Calculated properties

amorphous InGaZnO4 at zero adsorbate coverage, etch step *In + *OH + HBr(g) → *In-Br + H2O(g) (HBr turning OH into H2O, with its Br going to In; once the site has reacted with 1 HBr), 1.16 nm² slab cell by ωB97M-V//r2SCAN+rVV10 (remark: not checked against measurements; one patch of a glass that a learned potential made; other bonds change too; the reference surface relaxed to a lower form) → E_a,rev (from the adsorbed products) 1.58 eV, overall activation energy with desorption included, taken as the largest climb from any state to a later one 1.38 eV
Si(100)-(2×1), with one Cl on each dimer atom, etch step (*Si)GeCl3 + Cl(g) → *Si• + GeCl4(g) (Cl• breaking the last Ge-Si back bond, from the Ge side; once the site has reacted with 2 Cl2; Ge in place of the reacting Si atom), 1.18 nm² cell by rev-vdW-DF2//r2SCAN+rVV10 (remark: r2SCAN+rVV10 missed its lab check on barriers; a lower path may exist; includes the strain of a crowded layer; its electronic state is in doubt; semilocal DFT tends to lower or remove radicals' barriers) → E_a,rev (from the adsorbed products) 3.68 eV
missing N atom near the interface of an Al2O3 film on Al0.25Ga0.75N(0001), 6.1 Å into the Al0.25Ga0.75N from interface 2, the N face, (000-1), of Al0.25Ga0.75N against Al2O3, total charge +2, reaction: H in the N vacancy → the vacancy + H on a nearby anion by r2SCAN (remark: one path at one site in one model; the products have a lower arrangement; not checked against measurements) → barrier height for the reverse reaction 0.72 eV, ΔE_rxn 1.52 eV
an O vacancy near the interface of Si4O5N2 on Si(001), 4.7 Å into the amorphous Si4O5N2 from interface 1, total charge 0, reaction: among the atoms of Si-Si + a free H atom, a step that forms Si-H by LC-ωPBE (remark: one path at one site in one model; a more direct path may be much lower; a doubtful saddle; no saddle lies above both ends; not checked against measurements) → barrier height for the reverse reaction 3.44 eV
regular Ga-O bond near the interface of amorphous Al2O3 on β-Ga2O3(-201), 1.8 Å into the β-Ga2O3 from interface 1, total charge 0, reaction: Ga-O + H2 → Ga-H + H-O by r2SCAN (remark: one path at one site in one model; an end point may not be fully relaxed; the products have a lower arrangement; not checked against measurements) → barrier height for the reverse reaction 0.21 eV
dangling bond on a Ge atom back-bonded to three O atoms near the interface between nitrided GeO2 and Ge(001), 5.1 Å into the amorphous GeO2 from interface 1, total charge 0, reaction: Ge• + H2 → Ge-H + H by r2SCAN (remark: one path at one site in one model; the end was held apart, and is no minimum; a doubtful saddle; no saddle lies above both ends; not checked against measurements) → barrier height for the reverse reaction 0.00 eV
an O dangling bond (backed by one Si) near the interface of SiO2 on Si0.75Ge0.25(001) strained to Si, 5.3 Å into the amorphous SiO2 from interface 1, total charge 0, reaction: O-H + H′2 → O-H′ + HH′ by HISS (remark: one path at one site in one model; the products have a lower arrangement; the same calculation in HSE06 missed its lab check) → barrier height for the reverse reaction 3.10 eV
a regular Ga-O bond near the interface of amorphous HfO2 on amorphous InGa3Zn2O8, 1.6 Å into the amorphous InGa3Zn2O8 from interface 2, total charge 0, reaction: among the atoms of Ga-O + H2, a step that breaks Ga-O, In-O, In-O, Hf-O, Hf-H and H-H and forms In-H, O-Hf and O-H by r2SCAN (remark: one path at one site in one model; a more direct path may be much lower; the products have a lower arrangement; not checked against measurements) → barrier height for the reverse reaction 0.16 eV
an As dangling bond (backed by one As, one Ga and one In) near the interface of Al2O3 on As-terminated In0.5Ga0.5As(001), 1.3 Å into the In0.5Ga0.5As from interface 1, the upper As-terminated (001) face of In0.5Ga0.5As against Al2O3, total charge 0, reaction: As• + H2O → As-OH + H by HSE06 (remark: one path at one site in one model; the released atom ends up bonded, not free; an end point may not be fully relaxed; may include a change elsewhere in the stack; more than one step, with one saddle converged; not checked against measurements) → barrier height for the reverse reaction 0.69 eV
a-HfO2/a-In3GaZn2O8 interface with a nearby oxygen vacancy, 1.4 Å into the amorphous HfO2 from interface 2, total charge 0, reaction: the O vacancy + H2 → 2 H on its cations by r2SCAN (remark: one path at one site in one model; the H2 is bound to the site; not checked against measurements) → barrier height for the reverse reaction 1.26 eV
otherwise H-covered 4H-SiC(000-1) with bilayer steps, reaction Si2H6(g) → SiH3* + SiH3* (dissociative adsorption; SiH3 goes to the C atom and SiH3 to the Si atom) at an atom of a step's edge and a top atom bonded to it (bare Si and bare C), 2.62 nm² cell by r2SCAN+rVV10 (remark: this method missed its lab check on barriers; other bonds change too; the product isn't quite the equation's) → activation energy for the back reaction 0.94 eV
germanium (100)-(2×1) with a single chlorine on each dimer atom, etch step (*Ge)2GeCl2 + Cl(g) → (*Ge)GeCl3 + *Ge• (Cl• breaking the Ge-Ge back bond; once the site has reacted with 1 Cl2), 1.28 nm² slab cell by rev-vdW-DF2//r2SCAN+rVV10 (remark: r2SCAN+rVV10 missed its lab check on barriers; includes the strain of a crowded layer; its electronic state is in doubt; semilocal DFT tends to lower or remove radicals' barriers; the path was followed in a higher electronic state) → energy barrier for the back reaction 1.84 eV
vacant O site near the interface of amorphous Al2O3 on bixbyite-phase In2O3(001), 0.0 Å into the amorphous Al2O3 from interface 2, total charge +1, reaction: H in the O vacancy → the vacancy + H on a nearby anion by r2SCAN (remark: one path at one site in one model; the products have a lower arrangement; not checked against measurements) → barrier height for the reverse reaction 0.95 eV, ΔE_rxn 0.92 eV
Co(0001) with 7.1×10¹⁴ cm⁻² Cl adsorbed on the terrace, etch step *CoCl + *Cl → CoCl2(g) (the Co is an adatom, and takes Cl from the terrace), 0.84 nm² slab cell by rev-vdW-DF2//r2SCAN+rVV10 (remark: not checked against measurements; the product is barely a minimum) → E_a,rev (from the adsorbed products) 0.00 eV
an O vacancy near the interface of amorphous HfO2 on amorphous SiO2, 0.6 Å into the amorphous HfO2 from interface 2, total charge +1, reaction: H in the O vacancy → the vacancy + H on a nearby anion by HISS (remark: one path at one site in one model; an end point may not be fully relaxed; more than one step, with one saddle converged; the products have a lower arrangement; not checked against measurements) → barrier height for the reverse reaction 0.06 eV
intact Si–Si bond close to the SiO2/Si(001) interface, 0.2 Å into the amorphous SiO2 from interface 2, total charge +1, reaction: Si-H-Si → Si-Si + H on a nearby anion by HSE06 (remark: one path at one site in one model; the products have a lower arrangement; not checked against measurements) → barrier height for the reverse reaction 1.26 eV, ΔE_rxn 0.35 eV
O vacancy in the vicinity of the a-InGaZnO4/a-SiO2 interface (model no. 2), 5.3 Å into the amorphous SiO2 from interface 2, total charge +1, reaction: among the atoms of Si-H-Si, a step that breaks O-Si and Si-H and forms Si-Si and O-H by HISS (remark: one path at one site in one model; a more direct path may be much lower; an end point may not be fully relaxed; may include a change elsewhere in the stack; more than one step, with one saddle converged; the products have a lower arrangement; not checked against measurements) → barrier height for the reverse reaction 1.70 eV
strained Si0.75Ge0.25(001)-(2×1):H, lattice-matched in plane to Si (−1.0%), with the reaction site excluded from the H coverage, reaction Ge2H6(g) → GeH3* + GeH3* (dissociative adsorption) at the two atoms of one dimer (bare Ge and bare Ge), in-plane supercell area 2.36 nm² by r2SCAN+rVV10 (remark: this method missed its lab check on barriers; one random arrangement of the alloy; other bonds change too; the product isn't quite the equation's) → activation energy for the back reaction 1.03 eV
an In dangling bond (backed by two As and one O) near the interface of HfO2 on In-terminated InAs(001), 0.3 Å into the InAs from interface 1, the upper cation-terminated (001) face of InAs against HfO2, total charge 0, reaction: In• + H2 → In-H + H by r2SCAN+rVV10 (remark: one path at one site in one model; the released atom ends up bonded, not free; an end point may not be fully relaxed; the path dips below its end; not checked against measurements) → barrier height for the reverse reaction 0.15 eV, ΔE_rxn 1.13 eV
regular In–O bond near the interface between amorphous InGaZnO4 and amorphous Al2O3 on top of it, 3.3 Å into the amorphous InGaZnO4 from interface 2, total charge 0, reaction: In-O + H2 → In-H + H-O by HISS (remark: one path at one site in one model; may include a change elsewhere in the stack; the products have a lower arrangement; not checked against measurements) → barrier height for the reverse reaction 0.34 eV, ΔE_rxn 0.71 eV
hydroxylated α-cristobalite SiO2(101) with 4.9 single silanols per nm², reaction O-Hf(NEtMe)3* + HCOOH → O-Hf(NEtMe)2(O2CH)* + HNEtMe (co-reactant's ligand exchange; following O-H* + Hf(NEtMe)4 → O-Hf(NEtMe)3* + HNEtMe; the grafted Hf is bonded to one O and one OH of the surface), in-plane supercell area 1.63 nm² by RPBE//r2SCAN+rVV10 (remark: r2SCAN+rVV10 missed its lab check on barriers; a higher saddle may lie on the way; a lower path may exist; other bonds change too; the saddle may be that of another motion) → activation energy of the reverse reaction starting from the adsorbed products 1.10 eV
bare wurtzite ZnO(10-10), ligand transfer O* + Hhfac → O-H* + hfac*, which hands hfac to a top Zn atom (originally bonded to 3 O), 1.34 nm² cell by rev-vdW-DF2//r2SCAN+rVV10 (remark: not checked against measurements; a higher saddle may lie on the way; a lower path may exist; the saddle covers only a later part of the step; the saddle covers only part of the step; the saddle may be that of another motion) → energy barrier for the back reaction 0.21 eV
dangling bond on a Si atom back-bonded to two Si atoms and one O atom near the HfO2/SiO2/Si(001) interface (model 2), 0.5 Å into the Si from interface 1, the upper (001) face of Si against SiO2, total charge +1, reaction: Si-H + H on an anion → bare Si + H2 by HISS (remark: one path at one site in one model; the same calculation in HSE06 missed its lab check) → barrier height for the reverse reaction 0.79 eV
β-Si3N4(0001) terminated with 6.0 NH2 and 6.0 NH groups per nm², reaction N-SiCl3* + N2H4 → N-SiCl2(NHNH2)* + HCl (co-reactant's ligand exchange; following N-H* + SiCl4 → N-SiCl3* + HCl; the grafted Si is bonded to one NH of the surface), in-plane supercell area 1.50 nm² by rev-vdW-DF2//r2SCAN+rVV10 (remark: r2SCAN+rVV10 missed its lab check on barriers; other bonds change too) → activation energy of the reverse reaction starting from the adsorbed products 0.83 eV, overall reaction barrier, maximum energy rise from any state to a subsequent state, including product desorption 1.07 eV
otherwise clean Si(001)-2×1 with one P atom at the nearest like top-layer site not bonded to the site, reaction SiH2Cl* → SiH2* + Cl* (decomposition of an adsorbed fragment; the group's Cl moves to a surface Si atom that is three or more bonds from its site, and its Si atom bonds to a surface Si atom that is two bonds from its site) at the two atoms of one dimer (Si-SiH2Cl and Si-Cl), in-plane supercell area 2.36 nm² by r2SCAN+rVV10 (remark: this method missed its lab check on barriers; a state with two lone dangling bonds may have a lower, spin-polarized form; its electronic state is in doubt) → activation energy for the back reaction 1.28 eV
missing O atom near the interface of an Al2O3 film on GaN(0001), 1.1 Å into the amorphous Al2O3 from interface 2, the N face, (000-1), of GaN against Al2O3, total charge 0, reaction: among the atoms of the O vacancy + H2, a step that breaks O-Al, Al-O, Al-Al, Al-H and O-H and forms Al-O, Al-H, Al-H, Al-O, Al-H, Al-O and Al-H by r2SCAN+rVV10 (remark: one path at one site in one model; a more direct path may be much lower; not checked against measurements) → barrier height for the reverse reaction 2.34 eV
clean InAs(111)B(2×2) slab, reaction H2S(g) → SH* + H* (dissociative adsorption) at two atoms of one trimer (bare As and bare As), in-plane supercell area 1.92 nm² by HSE06-D3(BJ)//r2SCAN+rVV10 (remark: r2SCAN+rVV10 missed its lab check on barriers; other bonds change too) → activation energy for the back reaction 0.29 eV
an O vacancy near the interface of amorphous Al2O3 on amorphous In3GaZn2O8, 6.6 Å into the amorphous In3GaZn2O8 from interface 2, total charge 0, reaction: the O vacancy + H2 → 2 H on its cations by r2SCAN (remark: one path at one site in one model; the H2 is bound to the site; an end point may not be fully relaxed; more than one step, with one saddle converged; not checked against measurements) → barrier height for the reverse reaction 1.05 eV
near-interface Ga dangling bond with three N back-bonds at SiO2 on both polar faces of GaN, 0.7 Å into the GaN from interface 1, the Ga face, (0001), of GaN against SiO2, total charge 0, reaction: Ga• + H2 → Ga-H + H by HISS (remark: one path at one site in one model; the released atom ends up bonded, not free; more than one step, with one saddle converged; not checked against measurements) → barrier height for the reverse reaction 0.75 eV
a-Al2O3/a-InGaZn4O7 interface with a nearby oxygen vacancy, 1.4 Å into the amorphous InGaZn4O7 from interface 2, total charge 0, reaction: the O vacancy + H2 → 2 H on its cations by RPBE (remark: one path at one site in one model; not checked against measurements) → barrier height for the reverse reaction 1.15 eV
a-HfO2/a-InGaZn4O7 interface with a nearby oxygen vacancy, 6.7 Å into the amorphous InGaZn4O7 from interface 1, total charge +2, reaction: H in the O vacancy + H on a nearby anion → the vacancy + H2 by HISS (remark: one path at one site in one model; not checked against measurements) → barrier height for the reverse reaction 0.50 eV
a Ge dangling bond (backed by three Ge) near the interface of HfO2 on Ge(001), 0.7 Å into the Ge from interface 2, the lower (001) face of Ge against HfO2, total charge +1, reaction: Ge-H + H on an anion → bare Ge + H2 by HSE06 (remark: one path at one site in one model; the end was held apart, and is no minimum; the H2 is bound to the site; a doubtful saddle; no saddle lies above both ends; not checked against measurements) → barrier height for the reverse reaction 0.00 eV